DFT results

formula; symmetry; case; method; remark; ΔE_f [eV atom⁻¹]
Sc4Sb2PS; No. 65; -; DFT-LDA; doubtful: it includes the strain energy of another functional's geometry; -1.3
Ti3Rh2Pt2; C2/m; -; HSE; doubtful: it includes the strain energy of another functional's geometry; -1.0
Ca2HgI4; No. 166; isolated sheet, 1 layer; r²SCAN; doubtful: it includes the strain energy of another functional's geometry; -1.7
CaRhP; No. 109; -; DFT-LDA; doubtful: it includes the strain energy of another functional's geometry; -1.1